Calculated properties

| Crystal | Case | Method | Remark | Result |
|---|---|---|---|---|
| Al(CH₃)₃I* → Al(CH₃)₂I* + CH₃* on the Al/Cu-terminated θ-CuAl₂(101) surface | - | harmonic transition-state theory on RPBE//rev-vdW-DF2 | an adsorbate has partly split | log10(k_rev/s⁻¹) at 300 °C, per site at unit coverages 3.4 |
| the reaction Rh(CH2CHCHCH2)(Cp)* + H* → Rh(CH2CHCHCH2)* + CpH* on Rh(100) | - | harmonic transition-state theory on optB88-vdW//rev-vdW-DF2 | the same calculation in rev-vdW-DF2 missed its lab check on barriers; the saddle is only one stage's, and another may be higher; DFT didn't follow the whole path | log10(k_rev/s⁻¹) at 300 °C, per site at unit coverages 4.7 |
| reaction Ru(CH3)(Cp)* → Ru(Cp)* + CH3* on Ru(0001) | - | harmonic transition-state theory on rev-vdW-DF2 | this method missed its lab check on barriers; the barrier may be far too high, as the top wasn't joined to the reactant; no saddle, as the path falls straight to the products | log10(k_rev/s⁻¹) at 300 °C, per site at unit coverages 4.7 |
| the reaction CH3CH2OH* → CH3CH2O* + H* on Mo(110) precovered with 1.7 C6H6 per nm² | 1.75 nm² cell | harmonic transition-state theory on RPBE//rev-vdW-DF2 | - | log10(k_rev/s⁻¹) at 300 °C, per site at unit coverages 0.0 |
| *SiH₄ + *Br → *SiH₃ + *HBr on MoSi₂(101̄1) (hexagonal, Si-terminated) | - | harmonic transition-state theory on optB88-vdW//rev-vdW-DF2 | the same calculation in rev-vdW-DF2 missed its lab check on barriers | log10(k_rev/s⁻¹) at 300 °C, per site at unit coverages 3.7 |
| the reaction SiH2F* → SiH2* + F* on Ni/Si-terminated NiSi(010) (axes b < a < c) | - | harmonic transition-state theory on r2SCAN+rVV10//rev-vdW-DF2 | the same calculation in rev-vdW-DF2 missed its lab check on barriers | log10(k_rev/s⁻¹) at 300 °C, per site at unit coverages 3.7 |
| Si₃H₈(ads) → SiH₃SiH₂SiH₂(ads) + H(ads) over EtCp-precovered (1.9 per nm²) Co/Si-terminated CoSi(100) | in-plane cell area 1.56 nm² | harmonic transition-state theory on optB88-vdW//rev-vdW-DF2 | the same calculation in rev-vdW-DF2 missed its lab check on clean surfaces' barriers; the barrier may be too low, as DFT didn't follow the whole path | log10(k_rev/s⁻¹) at 300 °C, per site at unit coverages 5.1; log10 of the reactive sticking probability at 300 °C, assuming no blocking by the layer 0.0 |